Computed values

Ca$_{4}$Zr$_{3}$O$_{10}$ in I4/mmm, no. 139, pressurized to 2 GPa | DFT (PBEsol) | atomic volume 13.8 Å³/atom
TiVF$_{6}$ in I4/mmm, no. 139 | DFT (PBEsol) | max. atomic spin moment m$_{s}$ 2.201 μB